Computed values

Calculations on S on O's site next to W on Hf's site in monoclinic HfO2 in P21/c (charge -1, spin 3/2, on the O site with 3 Hf at a mean 2.08 Å, about C1 symmetry, nucleus: O with 2 Hf at 1.99 to 2.11 Å and 1 W at 2.02 Å, 2.02 Å from the atom with the most spin) with PBEsol on HSE06 geometries yield a ¹⁷O hyperfine coupling (Axx + Ayy + Azz)/3 of 0.87 MHz, an electron–nuclear dipolar coupling constant T for ¹⁷O (A∥ = A_iso + 2T) of 1.95 MHz, a ¹⁷O quadrupole coupling constant of -1.37 MHz and a Voronoi atomic spin population ρ of 0.126 electrons. With HSE06, we obtain for Al-site C neighboring Al-site Mg in alpha-Al₂O₃ (charge +3, spin 3/2, about C1 symmetry, nucleus: O with 3 Al at 1.88 to 2.02 Å, with the most spin) (remark: the ground state is unsure) a ¹⁷O hyperfine coupling (Axx + Ayy + Azz)/3 of -18.6 MHz, an electron–nuclear dipolar coupling constant T for ¹⁷O (A∥ = A_iso + 2T) of -39.6 MHz, a ¹⁷O quadrupole coupling constant of -12.0 MHz, a quadrupole asymmetry parameter of 0.17, a Voronoi atomic spin population ρ of 0.776 electrons and a local s-channel spin population (PAW-sphere projection) of 0.013 electrons.